{"formula": "reaction Ni(iPr-dad)2(g) + 2 SiH3CH3(g) → NiSi2(s) + 8/3 CH3C(CH2)NH2(g) + 4/3 CH2CNH(g) + 11/3 C2H4(g) + 10/3 H2(g)", "case": "iPr-dad: 1,4-diisopropyl-1,4-diazabutadiene", "xc": "ωB97M-V with measured sublimation enthalpies and rev-vdW-DF2's formation energy of the solid", "remark": "this method missed its lab check", "reaction enthalpy at 298 K [eV]": 4.31}
{"formula": "acid dissociation [Mg(H2O)6]²⁺ ⇌ [Mg(OH)(H2O)5]⁺ + H⁺ in water", "xc": "ωB97M-V/SMD//B3LYP-D4 with no outer waters and a literature proton hydration energy", "remark": "this method missed its lab check; the method's mean absolute error on like measurements is 4.1 log units", "pKa at 25 °C": 10.1, "standard Gibbs energy of reaction at 25 °C [kJ/mol]": 57.6}
{"formula": "decomposition of surface-bound CH2CHC to surface-bound CH2CC and hydrogen adatom on Ir(211)", "xc": "harmonic transition-state theory on rev-vdW-DF2", "remark": "this method missed its lab check on barriers", "log10 of the forward rate constant in s⁻¹ (200 °C)": 9.7, "log10 of the forward rate constant in s⁻¹ (300 °C)": 10.3, "log10 of the forward rate constant in s⁻¹ (400 °C)": 10.8, "log10 of the backward rate constant in s⁻¹ (300 °C, per site at unit coverages)": 6.0}
{"formula": "ZnCl2⁻ + CO channel of dissociative attachment to ZnCl2(CO) in the gas phase", "xc": "r2SCAN-D4//ωB97X-D3(BJ)", "remark": "not checked against measurements", "thermochemical threshold energy at 0 K [eV]": -1.01}
{"formula": "bare (001) surface of C54-TiSi2", "case": "surface Ti atom (bonded to 2 H and 8 Si; level with the adsorbate-free surface's top heavy atom) beside intact adsorbed H2, at a coverage of 0.64/nm²", "xc": "RPBE ΔSCF on r2SCAN+rVV10 geometries", "remark": "its lab check passed, but had no case like this; the thin slab distorts; the surface is metastable, as it has a lower form; its calibration, in a metal, may not carry over", "core-level Ti 2p3/2 binding energy (from the Fermi level, calibrated to one measured line) [eV]": 453.74}
{"formula": "gas-phase reaction VCl3(SMe) → VCl3 + SMe", "xc": "a collision-limit estimate on ωB97M(2)//PBE0-D3(BJ)", "remark": "not checked against measurements", "log10 of an upper bound on the high-pressure rate constant in s⁻¹ (200 °C)": -9.2, "log10 of an upper bound on the high-pressure rate constant in s⁻¹ (300 °C)": -4.4, "log10 of an upper bound on the high-pressure rate constant in s⁻¹ (400 °C)": -1.0}
{"formula": "cubic Si", "sg": "Fd-3m", "case": "Pb on Si's site at the extrinsic stacking fault on (111), defect charge 0, its bulk site taken as zero", "xc": "HSE06 on r2SCAN geometries (VASP)", "remark": "not checked against measurements", "site energy (1.2 Å from the fault's middle, in cubic stacking) [eV]": -0.004, "site energy (2.0 Å from the fault's middle, in hexagonal stacking) [eV]": -0.066, "site energy (4.3 Å from the fault's middle, in hexagonal stacking) [eV]": -0.068}
{"formula": "amorphous In-Ga-Zn oxide (In:Ga:Zn = 4:1:1)", "case": "In atom (neighbours O at 2.10, 2.14, 2.18, 2.21 and 2.23 Å; H at 2.05 Å; nearest metal In at 3.21 Å; 2.05 Å from the defect) at an O vacancy holding two H (charge +2; as one H on metal and a hydroxyl; the missing O was bonded to 3 In and 1 Ga; nearest metals In at 2.2 Å, In at 2.2 Å, In at 2.3 Å, Ga at 2.4 Å and In at 3.1 Å)", "xc": "r2SCAN ΔSCF", "remark": "not checked against measurements; a learned potential made the glass; without the cell's charged background, about 0.2 eV higher per unit of positive charge", "core-level In 3d binding-energy shift (relative to its element's mean in the defect-free film) [eV]": -0.02}
{"formula": "reaction Cu(iPr-amd)* → Cu(CH3CH(CH2)NC(CH3)NCH(CH3)CH3)* + H* on Al-terminated θ-CuAl2(001) precovered with 15.9 Al per nm²", "case": "1.83 nm² cell, iPr-amd: N,N'-diisopropylacetamidinate", "xc": "optB88-vdW//rev-vdW-DF2", "remark": "the same calculation in rev-vdW-DF2 missed its lab check on clean surfaces' barriers; the clean surface was searched harder than the layer", "energy of the transition state less that on the clean surface, both relative to the gas [eV]": 0.30}
{"formula": "the reaction AlI* → Al* + I* on Al/Sc-terminated Al3Sc(111)", "xc": "rev-vdW-DF2", "Al-I distance in the transition state (breaking bond) [Å]": 3.23, "magnitude of the transition state's imaginary frequency (rigid slab) [cm-1]": 32, "net Bader charge on the adsorbate in the transition state [e]": -0.41, "zero-point correction to the forward barrier [eV]": -0.02}
{"formula": "reaction RuCp2* → Ru(cyclo[CCHCHCHCH])(Cp)* + H* on Ru(0001) precovered with 1.3 (Cp) per nm²", "case": "surface cell area 1.59 nm²", "xc": "r2SCAN+rVV10//rev-vdW-DF2", "remark": "the same calculation in rev-vdW-DF2 missed its lab check on clean surfaces' barriers; any barrier to entering the layer is left out; the top lies below the separated reactants or products", "energy of the transition state relative to the gas-phase reactant [eV]": -0.91}
{"formula": "α-Al2O3", "case": "N(O)–N(O), q = 0", "xc": "r2SCAN meta-GGA", "remark": "such values missed their lab check, which had only other elements", "initial-state Al 2p binding-energy shift from the perfect crystal (one atom 4.2 Å from the defect's centre) [eV]": -0.34}
{"formula": "amorphous phase of In-Ga-Zn-O with 1:4:1 cation stoichiometry", "case": "O atom (bonded to 2 In and 1 Ga at 1.93 to 2.27 Å), quenched sample no. 2, free of defects", "xc": "LAK on r2SCAN geometries", "remark": "such values missed their lab check; a learned potential made the glass", "quadrupole coupling C_Q of ¹⁷O [MHz]": 4.35}
{"formula": "NH adsorbed on N-terminated ε-TaN(10-11)", "xc": "optB88-vdW//rev-vdW-DF2", "remark": "the same calculation in rev-vdW-DF2 missed its lab check", "formation energy (against NH3(g) and H2(g)) [eV]": -1.73}
{"formula": "isolated neutral Rb–Rh diatomic system", "case": "lowest-lying state found, measured from the free-atom dissociation limit", "xc": "scalar-relativistic PBE0", "remark": "not checked against measurements", "interaction energy (1.3 Å apart) [eV]": 44.92, "interaction energy (1.4 Å apart) [eV]": 27.76, "interaction energy (1.5 Å apart) [eV]": 16.75, "interaction energy (1.6 Å apart) [eV]": 9.718, "interaction energy (1.8 Å apart) [eV]": 2.588, "interaction energy (2 Å apart) [eV]": 0.146}
{"formula": "hydroxylated monoclinic ZrO2(-111), with 4.5 bridging OH per nm²", "case": "reaction O-H* + Ru(EtCp)2 → O-Ru(EtCp)* + EtCpH (Ru(EtCp)2 = bis(ethylcyclopentadienyl)ruthenium) at a full inhibitor layer of 3-hexyne (bound by hexyne + H* → C6H11*; 3.0 per nm²), 1.33 nm² cell", "xc": "optB88-vdW//r2SCAN+rVV10", "remark": "not checked against measurements; from a constrained structure, not a true saddle", "transition-state energy (relative to the separated reactants) [eV]": 4.61, "activation barrier (from the adsorbed state) [eV]": 5.52, "shift of the transition-state energy by the inhibitor (inhibited less uninhibited surface, each at its best site) [eV]": 4.08}
{"formula": "clean Cu(111) surface", "case": "reaction RuO4 → RuO3* + O* at a full inhibitor layer of 1,2,4-triazole (bound by triazole → C2H2N3* + ½ H2; 5.4 per nm²), 1.48 nm² supercell", "xc": "r2SCAN+rVV10", "remark": "not checked against measurements; the inhibitors move aside, over an unknown barrier", "reaction energy (from the separated reactants to the adsorbed products) [eV]": -1.75}
{"formula": "Ti:Hf0.5Zr0.5O2 in the antipolar Pbca phase, 37.5 cation% Ti", "case": "zero stress, one Ti12Hf10Zr10O64 special quasirandom structure (SQS)", "xc": "r2SCAN+rVV10", "effective coordination number of Ti": 6.5, "mean bond length of Ti [Å]": 2.029, "effective coordination number of Hf": 6.8, "mean bond length of Hf [Å]": 2.120, "effective coordination number of Zr": 6.8, "mean bond length of Zr [Å]": 2.132}
{"formula": "orthorhombic TiCuSi", "sg": "Pnma", "case": "r²SCAN meta-GGA geometry, axes labelled c, a, b from longest to shortest", "xc": "DFT (PBEsol)", "ballistic conductance per area (across the (111) plane) [×10¹⁵ S/m²]": 0.384}
{"formula": "SiH2Br2/Mo(110)", "xc": "r2SCAN+rVV10//rev-vdW-DF2", "remark": "the same calculation in rev-vdW-DF2 missed its lab check; some starts fell apart, so it may be short-lived", "adsorption energy (negative if bound) [eV]": -3.03, "formation energy (against HBr(g), SiH4(g) and H2(g)) [eV]": -4.63}
{"formula": "amorphous-phase InGaZnO4", "case": "In atom (bonded to 6 O; 2.54 Å from the defect) at interstitial H (charge -1; as a hydroxyl; nearest metals Zn at 2.1 Å, Ga at 2.4 Å, In at 2.5 Å, Zn at 2.6 Å and Zn at 2.7 Å)", "xc": "r2SCAN meta-GGA", "remark": "not checked against measurements; a learned potential made the glass; metals trap two of the electrons, and in HSE06 such forms are almost never as stable as charge +1; includes a lasting rearrangement of the glass; without the cell's charged background, about 0.2 eV higher per unit of positive charge; with the core hole its sign may differ", "initial-state In 1s binding-energy shift (relative to its element's mean in the defect-free film) [eV]": 0.38, "initial-state In 1s binding-energy shift (relative to the same atom without the defect) [eV]": 0.51}
{"formula": "amorphous SiO2 film surface with an areal OH density of 4.1/nm²", "case": "reaction Ru(PhEt)(Et-chd) → Ru(PhEt)* + Et-chd (Ru(PhEt)(Et-chd) = (1-ethyl-1,4-cyclohexadiene)(ethylbenzene)ruthenium) at a full inhibitor layer of bis(dimethylamino)dimethylsilane (bound by SiMe2(NMe2)2 + H* → SiC4H12N* + C2H7N; 2.1 per nm²), less one molecule per cell,, surface cell area 1.45 nm², p = 10 Pa", "xc": "transition-state theory on HSE06-D3(BJ)//r2SCAN+rVV10", "remark": "not checked against measurements; from a constrained structure, not a true saddle; one patch of a glass that a learned potential made; other bonds change too; the constraint may raise the top; the products lie above the transition state; the reference layer relaxed to a lower form; the slab has a lower form; with estimated vibrations", "log10 of the net rate per site in s⁻¹, ignoring competing reactions (150 °C)": -27.4, "log10 of the net rate per site in s⁻¹, ignoring competing reactions (250 °C)": -22.5, "log10 of the net rate per site in s⁻¹, ignoring competing reactions (350 °C)": -19.2}
{"formula": "amorphous phase of In-Ga-Zn-O with 2:1:1 cation stoichiometry", "case": "In atom (bonded to 6 O; 3.65 Å from the defect) at an O vacancy (charge 0; the missing O was bonded to 2 In and 1 Ga; nearest metals In at 1.6 Å, In at 1.8 Å, In at 2.7 Å, Ga at 2.8 Å and Ga at 3.4 Å)", "xc": "HSE06 on r2SCAN geometries", "remark": "such values missed their lab check, which had only other elements; a learned potential made the glass", "quadrupole coupling C_Q of ¹¹⁵In [MHz]": -246}
{"formula": "the reaction MoNI* → MoI* + N* on Mo/N-terminated β-Mo2N(001)", "xc": "harmonic transition-state theory on RPBE//rev-vdW-DF2", "remark": "the barrier may be far too high, as the path may not begin at the reactant's lowest pose", "log10 of the forward rate constant in s⁻¹ (200 °C)": -3.4, "log10 of the forward rate constant in s⁻¹ (300 °C)": -0.6, "log10 of the forward rate constant in s⁻¹ (400 °C)": 1.4, "log10 of the backward rate constant in s⁻¹ (300 °C, per site at unit coverages)": 6.4}
{"formula": "gas-phase dissociative ionization e⁻ + ZnHPh → ZnPh⁺ + H + 2 e⁻", "xc": "r2SCAN-D4//ωB97X-D3(BJ)", "remark": "not checked against measurements", "thermochemical threshold energy at 0 K [eV]": 10.46}
{"formula": "5-layer stack of BN in Ab Bc Ca Bc Ab stacking", "case": "site order: bottom to top, uppercase = anion", "xc": "HSE06 on r2SCAN+rVV10 geometries", "remark": "not checked against measurements", "conduction band minimum relative to the vacuum above (at M) [eV]": -1.136, "share of the conduction band minimum on layer 1 from the bottom [%]": 6, "share of the conduction band minimum on layer 2 from the bottom [%]": 19, "share of the conduction band minimum on layer 3 from the bottom [%]": 49, "share of the conduction band minimum on layer 4 from the bottom [%]": 19, "share of the conduction band minimum on layer 5 from the bottom [%]": 6}
{"formula": "am-HfO2 with a surface OH concentration of 6.7 per nm²", "case": "surface Hf atom (bonded to 7 O, and to F of the adsorbate; 4.4 Å below the adsorbate-free surface's top heavy atom; one of 2 alike) beside reacted ClF3 (split into ClF (with no bond to the surface) and 2 × F (on Hf)), at a coverage of 0.84/nm²", "xc": "r2SCAN ΔSCF on r2SCAN+rVV10 geometries", "remark": "its lab check passed, but had no case like this; one small patch, and a learned potential made the glass; its calibration, in a metal, may not carry over; other products may be lower; less sure for a transition metal in a compound", "core-level Hf 4f7/2 binding energy (from the vacuum level of the adsorbate-free surface, calibrated to one measured line) [eV]": 20.64}
{"formula": "isolated neutral Se–Bi diatomic system", "case": "lowest-lying state found, measured from the free-atom dissociation limit", "xc": "scalar-relativistic LDA", "remark": "not checked against measurements; lacks spin-orbit coupling, which matters here", "interaction energy (1.1 Å apart) [eV]": 156.1, "interaction energy (1.2 Å apart) [eV]": 101.0, "interaction energy (1.3 Å apart) [eV]": 65.81, "interaction energy (1.4 Å apart) [eV]": 42.58, "interaction energy (1.5 Å apart) [eV]": 26.92, "interaction energy (1.6 Å apart) [eV]": 16.24}
{"formula": "gas-phase reaction MgCpCl → MgCp + Cl", "xc": "ωB97M(2)//PBE0-D3(BJ)", "remark": "not checked against measurements", "bond dissociation enthalpy at 298 K [kJ/mol]": 461.0}
{"formula": "cubic MgO", "sg": "Fm-3m", "case": "Se(O), neutral charge state, defect density 1×10²⁰ cm⁻³", "xc": "r2SCAN + T-matrix and Boltzmann transport", "remark": "this method missed its lab check", "lattice thermal conductivity at 200 K [W/(m K)]": 54.0, "lattice thermal conductivity at 400 K [W/(m K)]": 28.8, "lattice thermal conductivity at 600 K [W/(m K)]": 19.6}
{"formula": "subsurface B_i in Rh(111)", "case": "1.8 B nm⁻², minimum-energy site for 2.15 Å ≤ depth ≤ 4.3 Å", "xc": "rev-vdW-DF2", "largest displacement of a host atom [Å]": 0.17, "strain energy of the host lattice [eV]": 0.80}
{"formula": "isolated neutral Ne–Hf diatomic system", "case": "lowest electronic state found, classical scattering, repulsive part of the potential, vs. center-of-mass energy", "xc": "scalar-relativistic ωB97M-V", "remark": "not checked against measurements", "momentum-transfer cross section (at 100 eV) [Å²]": 3.26, "momentum-transfer cross section (at 300 eV) [Å²]": 1.93, "momentum-transfer cross section (at 1000 eV) [Å²]": 1.02, "momentum-transfer cross section (at 3000 eV) [Å²]": 0.504}